Computed values

TiCoCuAl(110) slab (P4mm), 5.9 Å film by SevenNet-0 (machine-learned potential) → surface energy per unit area 1.47 J m-2
InGa2AlP4(010) slab (Cm), 3.9 Å film by HSE06@PBE → calculated direct band gap 2.881 eV
TaPbS2 (P63/mmc), Nb_Ta, 25% Nb by DFT-PBEsol (remark: doubtful: differences from other cells or methods may come from unequal k-meshes, smearings or other settings) → length of lattice vector a 3.329 angstrom, cell parameter along the c axis 17.77 angstrom, change in average atomic volume 0.281 %
FeCo2(0001) slab (P-3m1), 6.1 Å film by DFT-PBEsol → surface energy per unit area 2.52 J m-2
RbInBr4(010) slab (P21/c), 3.6 Å film by DFT-PBEsol → surface energy per unit area 0.17 J m-2
TiPtNiAl3(010) slab (Amm2), 5.8 Å film by WC → density of states within about 0.2 eV of the Fermi energy 0.624 states/eV per atom
In4P2AsSb (Pmm2) by PET-OMat-S (machine-learned potential) → average volume per atom 29.6 Å3/atom
WMo2 (Fmmm), (001) surface, 20.0 Å film by PET-MAD-S 1.6 (machine-learned potential) → surface energy per unit area 2.97 J m-2
RhIrO4 (Cmmm) by MACE-MPA-0 (machine-learned potential) → average volume per atom 11.0 Å3/atom
TaNbTiN3 (P3), neutral Ta vacancy, 36-atom cell, from the pure elements by DFT-PBEsol → defect formation enthalpy ΔHf 5.96 eV
NbNiSi (F-43m) by DFT-PBE → length of lattice vector a 5.670 angstrom
Cd2ZnTe3 (Pm) by PET-OMAD-S (machine-learned potential) → average volume per atom 32.0 Å3/atom
In2AlGaO6 (R3) by DFT-PBEsol → C33 244.0 GPa, C44 77.17 GPa, νH 0.291, polycrystalline longitudinal sound velocity 6.684 km/s, transverse elastic wave velocity in the polycrystal 3.628 km/s, Debye temperature from elastic constants 547.8 K
WSeTe, two-dimensional (2D) nanosheet by DFT-PBE (remark: doubtful) → electron affinity 3.92 eV
HfSnZr2S8 (P2/m) by PET-MAD-S 1.6+D3(BJ) (machine-learned potential) → ΔH_mix relative to HfZrS4 (P2/m) and SnZrS4 (P2/m) 6.381 meV atom⁻¹
MnP-type NiGe(010) slab, 6.9 Å film by DFT-PBE → density of states within about 0.4 eV of the Fermi energy 0.550 states/eV per atom